Calculated properties

Q: What does r²SCAN give for U2NiC2 (I4/mmm)?
A: The mass density is 12.73 g cm⁻³, the energy relative to competing phases is -11 meV per atom, the cohesive energy per atom is 6.45 eV per atom and the N(E_F) is 0.48 per eV per atom.

Q: What does r²SCAN+rVV10 give for Cs2GeTeO6 (P-31c)?
A: The average volume per atom is 19 Å^3/atom.

Task: estimate the r²SCAN+rVV10 result for PbK2O3 (C2/m).
Answer: formation energy -1.5 eV per atom

Q: What does r²SCAN give for K2AgSb (Cmcm)?
A: The mass density is 3.74 g cm⁻³, the energy relative to competing phases is -28 meV per atom and the cohesive energy per atom is 2.29 eV per atom.

Task: estimate the HSE06 with spin-orbit coupling result for chalcopyrite InAuTe2.
Answer: SOC-induced band gap narrowing (HSE06) 0.21 eV

Task: estimate the r²SCAN+rVV10 result for PtPb2 (Fm-3m).
Answer: compression modulus 85 GPa

Q: What does HSE give for Cu3Mg2SrAs3 (P4/nmm)?
A: The mass density is 5.49 g cm⁻³ and the energy relative to competing phases is 69 meV per atom.

Task: estimate the r²SCAN result for MgCa2P2 (Pmmn).
Answer: mass density 2.37 g cm⁻³, energy relative to competing phases 66 meV per atom and cohesive energy per atom 3.71 eV per atom

Q: What does r²SCAN give for CuPbO3 (Cc)?
A: The mass density is 8.77 g cm⁻³, the energy relative to competing phases is 56 meV per atom, the cohesive energy per atom is 3.88 eV per atom and the N(E_F) is 0.14 per eV per atom.

Q: What does r²SCAN give for InBiS3 (Pnma)?
A: The magnetic moment is 0.0 μB per atom.

Q: What does r²SCAN give for VCsF3 (P63/mmc)?
A: The average volume per atom is 18 Å^3/atom.

Task: estimate the r²SCAN+U result for PdMnF5 (C2/c).
Answer: magnetic moment 0.0 μB per atom

Q: What does GGA-PBE give for Al3Rh4Mn (Im-3m)?
A: The calculated energy band gap is 0.0 eV.

Task: estimate the r²SCAN+D4 result for (C4H6O4)(Br2) (P-1).
Answer: average volume per atom 12 Å^3/atom

Task: estimate the r²SCAN+rVV10 result for CuCs2Br4 (Pnma).
Answer: formation energy -1.4 eV per atom

Task: estimate the r²SCAN result for Li2PtF6 (P42/mnm).
Answer: magnetic moment 0.0 μB per atom